DFT results

* missing oxygen atom near the interface of o-Hf$_{0.5}$Zr$_{0.5}$O$_{2}$(100) on a-Al$_{2}$O$_{3}$, 2.1 Å from interface 2 on the o-Hf$_{0.5}$Zr$_{0.5}$O$_{2}$ side, site with 1 Hf and 2 Zr neighbours: HSE06 (remark: one site in one model; this method missed its lab check) one third of the trace of the 91Zr hyperfine tensor A, atom with the most spin, charge state +1 -241.9 MHz
* O vacancy near the interface of monoclinic ZrO$_{2}$(001) on amorphous SiO$_{2}$, m-ZrO$_{2}$, 0.8 Å from interface 2, 2×Zr coordination: HSE06 (remark: one site in one model; this method missed its lab check) one third of the trace of the 91Zr hyperfine tensor A, atom with the most spin, charge state -1 -29.8 MHz